First-principles data

crystal, space group, system, method, remark, result
a-SiO2 terminated by OH at an areal density of 4.1 nm⁻², -, "band of the symmetric C-H stretch of CH3 bonded to N (2 modes per cell) at the reacting site before the step O-H* + O-SiMe2(NMe2)* → (O)2SiMe2* + HNMe2 (earlier: SiMe2(NMe2)2 binds at O-H and loses NMe2 as HNMe2), slab model with a cell area of 1.5 nm²", rev-vdW-DF2, "such values missed their lab check in r2SCAN+rVV10; one small patch, and a learned potential made the glass", intensity-weighted band center in the harmonic approximation 2849 cm^-1
amorphous oxide with a metal composition of In:Ga:Zn = 5:1:3, -, "In atom (bonded to 5 O; 3.82 Å from the defect) at interstitial H (charge +1; as a hydroxyl; nearest metals Ga at 2.4 Å, Zn at 2.5 Å, Zn at 2.6 Å, Zn at 3.1 Å and Ga at 3.2 Å)", LAK on r2SCAN geometries, "such values missed their lab check, which had only other elements; a learned potential made the glass; includes a lasting rearrangement of the glass; the sign means little, as η is near 1", indium-115 quadrupolar coupling C_Q 142 MHz
vacuum-separated Hf0.5Zr0.5O2 (111) slab containing 5 cation planes and constructed from the non-centrosymmetric orthorhombic structure (space group Pca2_1), -, "spontaneous polarization along c, Hf and Zr on alternating atomic planes, positive surface decorated with F⁻ and negative surface with H⁺, each at 1 per 45 Å²", one-shot HSE06 on r2SCAN+rVV10 orbitals and geometries, not checked against measurements, "surface energy σ (mean of both faces, relative to the crystal and free HF at 0 K) 0.85 J/m2; formation energy relative to monoclinic P21/c bulk and gas-phase HF at 0 K 307.5 meV per cation; polymorph energy of the bulk from which the slab was cut, measured from the monoclinic (P21/c) bulk 66.1 meV per cation; reaction energy relative to the bare film per pair of charges added to the surfaces, with uptake of HF (negative if favorable) -2.512 eV"
"otherwise H-covered Ge(001)-2×1, strained by −1.5% in its plane", -, "reaction Cl* + H* → HCl(g) (recombinative desorption) at the two atoms of one dimer (Ge-Cl and Ge-H), 2.48 nm² cell", rev-vdW-DF2//r2SCAN+rVV10, r2SCAN+rVV10 missed its lab check on barriers, energy barrier 1.48 eV; ΔE‡_rev (adsorbed products) 0.03 eV; overall energy barrier including desorption (largest rise from any state to a later one) 1.70 eV
gaseous AlH(OH)2, -, name: hydridodihydroxoaluminium, ωB97M-V without VV10//ωB97X-D3(BJ), not checked against measurements, rotationally averaged electronic polarisability in the static limit 5.08 Å3
InAl7N8, Cm, "Fe on Al's site, an ordered alloy, on the 2a site with 4 N neighbours at a mean 1.91 Å", DD-RSH-CAM, this method missed its lab check, most positive stable charge state 1 e; lowest stable defect charge state -1 e
bare Cu(111) surface, -, "reaction C2H5O* + H2O → EtOH + OH* at a full inhibitor layer of ethanol (bound by EtOH → C2H5O* + ½ H2; 4.7 per nm²), 1.48 nm² periodic slab model", r2SCAN+rVV10, this method missed its lab check on layers' densities and losses, ETS relative to the separated reactants -0.16 eV; ΔEr for forming the adsorbed products from the non-interacting reactants -0.29 eV; ΔEr for non-interacting reactants going to non-interacting products 0.48 eV; by-product desorption energy 0.78 eV
low-k organosilicate glass (SiCOH) with a 1:3 CH3:Si ratio (Si30C10O55H30 supercell), -, "reaction Si-O + H2O → Si-OH + H-O of one molecule with one Si-O bond, site selected for a low-energy activated complex, Si–O distance 1.64 Å, first shell of 3 O and 1 C for the attacked Si and 2 Si for the leaving O, Si–O–Si = 124°", r2SCAN+rVV10, "barely checked against measurements; the glass is a bond-switching model; probably about 0.2 eV too low, to judge by coupled cluster on molecules", E(TS) − E(free molecule) − E(empty glass) 0.59 eV; ΔE‡ relative to the molecule's lowest minimum beside the bond 1.08 eV
the reaction MoCl5(g) + 5/2 SiH4(g) → Mo(s) + 5/2 SiCl2(g) + 5 H2(g), -, -, ωB97M(2) with measured sublimation enthalpies, the same calculation in ωB97M-V missed its lab check, reaction enthalpy at 298 K -0.74 eV
[Ru(CH3N5)(OH)(H2O)4]2+ (solvent: water), -, "octahedral, doublet, ligand bound by 1 ring N, protonated at ring N; ligand, in any protonation state: 5-aminotetrazolate", B3LYP-D4/C-PCM with no outer waters, -, internuclear distance between the most positively charged H and the O bonded to it 0.974 Å; zero-point energy correction 478.7 kJ mol⁻¹; Ru coordination number 6
4H-SiC, "P6_3mc, hexagonal", "complex of a Si antisite on the C site and a vanadium substitutional on Si, 4H polytype, charge +2, Cs symmetry, local vibrational mode: the highest of 5, mainly a stretch of C-Si", r²SCAN, may lie within the host's longitudinal optical band, kinetic energy distribution (KED) fraction for one carbon atom 1.77 Å from the defect's silicon 0.59; kinetic energy distribution (KED) fraction for the Si atom in the defect 0.23; angle between the c axis and the displacement of the defect Si atom 72 degrees
gas-phase oxidative addition Ru(CH3)Cp(CO) + NH3 → RuH(CH3)(NH2)Cp(CO), -, -, r2SCAN-D4//ωB97X-D3(BJ), the same calculation in ωB97M-V missed its lab check on activation energies, activation enthalpy ΔH‡ at 298 K for the singlet pathway from isolated reactants 17.9 kJ mol⁻¹